Crystal	Symmetry	System	Functional	Remark	Result
wurtzite-structure GaN with 33.3% of its cation sites occupied by Er	-	fully relaxed, single Ga₃₂Er₁₆N₄₈ SQS, single domain	DFT (LDA)	the same calculation in r2SCAN+rVV10 missed its lab check	piezoelectric charge coefficient (d33) 16.5 pm/V; piezoelectric charge coefficient (d31) -7.0 pm/V; piezoelectric charge coefficient (d15) -5.2 pm/V; clamped-film piezoelectric coefficient d33,f along c 8.53 pm/V
corundum (aluminium oxide)	-	W replacing Al, neutral charge state, spin moment 3 μ_B, defect density 1×10²⁰ cm⁻³, within the RTA at 300 K	HSE06 (partly with r²SCAN force constants) + T-matrix and Boltzmann transport	the same calculation in r2SCAN missed its lab check; leaves out scattering by the defect's spin or reorientation; may not be converged in the phonon mesh	frequency below which phonons contribute 50% of κ_L 5.3 THz; phonon MFP at 50% thermal conductivity accumulation 27 nm
hydroxylated monoclinic HfO2(001), with 7.6 bridging OH per nm²	-	reaction O-H* + Hf(NMe2)4 → O-Hf(NMe2)3* + HNMe2 (first ligand exchange), 1.06 nm² cell	ωB97M-V//r²SCAN+rVV10	r2SCAN+rVV10 missed its lab check on barriers; a barrierless path may exist; a lower path may exist	overall reaction barrier, maximum energy rise from any state to a subsequent state, including product desorption 0.31 eV
ring species cyclo[C(CH₂CH₃)(SiI₃)CHCHCHCH] adsorbed on Si-terminated IrSi(011), axes ordered b < a < c	-	-	rev-vdW-DF2	-	shortest C–Si bond length between adsorbate and surface 1.93 Å; shortest C–Ir bond length between adsorbate and surface 2.29 Å; d_max(C-C) within the adsorbate 1.57 Å; r(C–Si) within the adsorbate 1.95 Å; d_max(Si-I) within the adsorbate 2.48 Å
the reaction CH* → C* + H* on Al/Sc-terminated Al3Sc(111) precovered with 14.6 N per nm²	-	1.16 nm² cell	r²SCAN+rVV10//rev-vdW-DF2	the same calculation in rev-vdW-DF2 missed its lab check on clean surfaces' barriers; the surface itself rearranges; the layer rearranges into a lower form than its reference; the layer has a lower arrangement that the search missed; the barrier may be too high, as the path starts above the reactants' lowest state; counts from the reactant's rearranged layer; may include a further rebuilding of the surface	forward activation barrier from the adsorbed reactant 1.97 eV
aqueous half-reaction [IrCl2(H2O)4]²⁺ + e⁻ ⇌ [IrCl2(H2O)4]⁺	-	-	LC-ωPBE-D3(BJ)/SMD//B3LYP-D4 with no outer waters and a literature proton hydration energy	the same calculation in ωB97M-V/SMD missed its lab check; the method's mean absolute error on like measurements is 0.44 V	E⁰ vs. standard hydrogen electrode 2.23 V
amorphous InGaZnO4 (cooled at 3 K/ps)	-	metal with a share of the trapped electrons at interstitial H (charge -1; with two electrons trapped on metals)	LAK ΔSCF on r²SCAN geometries	not checked against measurements; a learned potential made the glass; without the cell's charged background, about 0.2 eV higher per unit of positive charge; some sites may ionize in a larger cell; most sites include a lasting rearrangement of the glass; most sites are probably less stable than at charge +1	average Ga 2p chemical shift at 10 gallium sites from the mean gallium binding energy in the defect-free film -0.48 eV; minimum Ga 2p core-level shift (CLS) across 10 Ga sites, referenced to the mean Ga binding energy in the defect-free film -1.20 eV; Ga 2p core-level binding energy shift relative to the Ga average in the defect-free film (maximum over 10 sites where the atom is Ga) -0.12 eV; average Zn 2p chemical shift at 5 zinc sites from the mean zinc binding energy in the defect-free film -0.06 eV; minimum Zn 2p core-level shift (CLS) across 5 Zn sites, referenced to the mean Zn binding energy in the defect-free film -0.25 eV; Zn 2p core-level binding energy shift relative to the Zn average in the defect-free film (maximum over 5 sites where the atom is Zn) 0.06 eV
scission of surface-bound SiHN(CH₃)₂ into surface-bound N(CH₃)₂ and SiH on the Ni/Si termination of NiSi(111)	-	-	rev-vdW-DF2	this method missed its lab check	forward activation barrier from the adsorbed reactant 0.20 eV
ScSi	Cmcm	(111) surface, outer planes as cut: Si/Sc/Sc/Si at depths of 0.0/0.1/0.7/0.9 Å, axes: 4.0 × 9.9 × 3.7 Å	optB88-vdW//rev-vdW-DF2	not checked against measurements	work function φ 4.27 eV
Yb-doped monoclinic Hf₀.₅Zr₀.₅O₂ (P21/c) with Yb on 18.8% of cation sites and charge-compensating vacancies on 4.69% of O sites	-	zero pressure, one Hf₁₃Zr₁₃Yb₆O₆₁ SQS	DFT (LDA)	not checked against measurements; the monoclinic phase is strongly distorted	shortest pseudocubic lattice parameter 5.132 Å; intermediate axis length of the pseudocubic unit cell 5.143 Å; longest edge of the pseudocubic cell 5.264 Å
porous OSG (SiCOH) with CH3/Si = 2/3 (Si₂₇C₁₈O₄₅H₅₄ cell)	-	one NH3 molecule, at rest in the lowest-energy site of one cell, centered 2.56 Å from the nearest atom of the pristine glass, shortest contact H–O 2.30 Å	r²SCAN+rVV10	the glass is a bond-switching model	harmonic wavenumber ν̃ of the 7th highest guest mode in a rigid glass matrix 290 cm⁻¹; harmonic wavenumber ν̃ of the 8th highest guest mode in a rigid glass matrix 200 cm⁻¹; harmonic wavenumber ν̃ of the 9th highest guest mode in a rigid glass matrix 140 cm⁻¹; harmonic wavenumber ν̃ of the 10th highest guest mode in a rigid glass matrix 90 cm⁻¹
electron-induced heterolytic cleavage HfOI₂ → HfI₂⁺ + O⁻ in the gas phase	-	-	ωB97M-V//ωB97X-D3(BJ)	not checked against measurements	reaction threshold energy from thermochemistry at 0 K 13.28 eV